Computed values

compound, space group, functional, result
ordered BaAgAs0.5P0.5, P-6m2, HSE06 + SOC, intrinsic S_aa(600 K) 278 μV/K; intrinsic S_aa(900 K) 184 μV/K; undoped thermopower at 600 K with ∇T along c 78 μV/K; undoped thermopower at 900 K with ∇T along c 64 μV/K
ScRhTe, F-43m, r2SCAN meta-GGA, enthalpy of formation -1.2 eV per atom